First-principles data

r2SCAN+rVV10 run on SrHgGa2Cl8 (R-3) finished: average Sr Bader charge = 1.66 e, average Hg Bader charge = 0.02 e, average Ga Bader charge = 1.67 e, average Cl Bader charge = -0.63 e
DFT-r2SCAN run on FePd2Pt9 (P4/mmm) finished: average Fe Bader charge = 1.07 e, average Pd Bader charge = 0.17 e, average Pt Bader charge = -0.16 e
DFT-r2SCAN run on ScTa2Ru3 (P4/mmm, no. 123) finished: average Sc Bader charge = 1.53 e, average Ta Bader charge = 1.25 e, average Ru Bader charge = -1.34 e
DFT-r2SCAN run on double perovskite Sr2TbRuO6 finished: average Sr Bader charge = 1.62 e, average Tb Bader charge = 2.14 e, average Ru Bader charge = 2.15 e, average O Bader charge = -1.26 e
r2SCAN+rVV10 run on SnGe2Te2Se (Cmc2_1, no. 36) finished: average Sn Bader charge = 0.74 e, average Ge Bader charge = 0.48 e, average Te Bader charge = -0.47 e, average Se Bader charge = -0.76 e
DFT-r2SCAN run on MgTa2Ir3Sb3 (Cc, no. 9) finished: average Mg Bader charge = 1.64 e, average Ta Bader charge = 1.54 e, average Ir Bader charge = -1.68 e, average Sb Bader charge = 0.11 e
r2SCAN+rVV10 run on Bi3AsTe2 (C2/c, no. 15) finished: average Bi Bader charge = 0.54 e, average As Bader charge = -0.59 e, average Te Bader charge = -0.51 e
DFT-r2SCAN run on CaEu2NbO6 (P2_1/c, no. 14) finished: average Ca Bader charge = 1.56 e, average Eu Bader charge = 1.87 e, average Nb Bader charge = 2.85 e, average O Bader charge = -1.36 e
DFT-r2SCAN run on La5Ru2Bi (I4/mcm, no. 140) finished: average La Bader charge = 1.03 e, average Ru Bader charge = -1.71 e, average Bi Bader charge = -1.70 e
DFT-r2SCAN run on Nb3Cr2Ru (P4/mmm, no. 123) finished: average Nb Bader charge = 0.62 e, average Cr Bader charge = -0.32 e, average Ru Bader charge = -1.22 e
DFT-r2SCAN run on SrIn2Sn2 (P-3m1, no. 164) finished: average Sr Bader charge = 1.39 e, average In Bader charge = 0.17 e, average Sn Bader charge = -0.87 e
r2SCAN+rVV10 run on Tl2GeTeO6 (R3, no. 146) finished: average Tl Bader charge = 0.76 e, average Ge Bader charge = 2.53 e, average Te Bader charge = 3.40 e, average O Bader charge = -1.24 e